| compound | system | functional | remark | log K value for the reaction at 25 °C |
|---|---|---|---|---|
| uptake of one C4H6O5 molecule by [Ti(OH)4(H2O)2](aq) to produce [Ti(C4H3O5)(OH)(H2O)2](aq) with loss of 3 H2O | ligand, in any protonation state: L-malate | r²SCAN-D4/SMD//B3LYP-D4 with no outer waters | not checked against measurements, and ωB97M-V/SMD's mean absolute error on binding constants is 8.1 log units | 11.0 |
| aqueous equilibrium [TaO(OH)3(H2O)2] + HSO3⁻ + H⁺ ⇌ [Ta(SO3)(OH)3(H2O)] + 2 H2O | ligand, in any protonation state: sulfite | ωB97M-V/C-PCM//B3LYP-D4 with no outer waters and a literature proton hydration energy | not checked against measurements, and ωB97M-V/SMD's mean absolute error on binding constants is 8.1 log units | 10.1 |